## orthorhombic MnCoSi, temperature: 300 K
r2SCAN results
frequency below which heat is carried (50%): 94 cm-1
frequency below which heat is carried (90%): 179 cm-1

## SrTc2O8 in R-3
r2SCAN results
vibrational free energy (50 K): 70 meV/atom
vibrational free energy (100 K): 67 meV/atom
vibrational free energy (200 K): 53 meV/atom
vibrational free energy (298 K): 31 meV/atom
vibrational free energy (600 K): -71 meV/atom
vibrational free energy (1000 K): -259 meV/atom